First-principles data

Q: What does r2SCAN give for BaCN2 [R-3m]?
A: The average volume per atom is 20.5 A^3/atom.

Q: What does HSE06 give for orthorhombic gadolinium yttrium iron oxide (GdYFe2O6) [No. 26]?
A: The calculated energy band gap is 3.65 eV.

Q: What does r2SCAN+rVV10 give for the orthorhombic iridium monosilicide(010) surface?
A: The surface energy σ is 2.36 J m-2.

Task: estimate the r2SCAN result for rhombohedral Ti-Mo-Tc compound Ti2MoTc2 [No. 166].
Answer: D_calc 8.57 g/cm³, decomposition energy (negative if stable) 118 meV per atom, energy of cohesion 5.85 eV per atom and D(EF) 0.53 per eV per atom

Task: estimate the r2SCAN+rVV10 result for orthorhombic TlAsO2 [No. 57].
Answer: E_form -1.10 eV per atom

Q: What does r2SCAN+U give for tetragonal barium manganese oxide (Ba3MnO4) [No. 114]?
A: The total magnetic moment per atom is 0.00 Bohr magnetons per atom.

Task: estimate the r2SCAN result for tetragonal magnesium cobalt nitride (MgCoN) [No. 131].
Answer: E_form -0.33 eV per atom

Task: estimate the r2SCAN result for rhombohedral scandium mercury boride (Sc2HgB3) [No. 166].
Answer: E_form -0.73 eV per atom

Task: estimate the r2SCAN result for rhombohedral Ti-Tc-Fe compound Ti2TcFe [No. 166].
Answer: E_form -0.37 eV per atom

Task: estimate the HSE06 result for rhombohedral ScZnPO [No. 166].
Answer: calculated lowest direct bandgap 1.64 eV, D_calc 4.43 g/cm³ and decomposition energy (negative if stable) 116 meV per atom

Task: estimate the r2SCAN result for tetragonal Sr2La2Cu2CoO10 [No. 139].
Answer: D_calc 6.53 g/cm³, energy of cohesion 5.33 eV per atom and D(EF) 0.187 per eV per atom

Task: estimate the r2SCAN result for a (0001) slab of indium β-alumina (InAl11O17).
Answer: surface energy σ 1.09 J m-2